First-principles data

According to r2SCANh, Zn₄Mg₂Se₄STe (Cm, No. 8) (remark: doubtful: it includes the strain energy of another functional's geometry) has an energy of mixing from Mg2Zn4Se5Te and Mg2Zn4S5Te in the Cm structure of 2.909 meV/atom. At the r2SCANh level, Zn₄Mg₂Se₂S₃Te (Cm, No. 8) (remark: doubtful: it includes the strain energy of another functional's geometry) shows an energy of mixing from Mg2Zn4Se5Te and Mg2Zn4S5Te in the Cm structure of -1.945 meV/atom.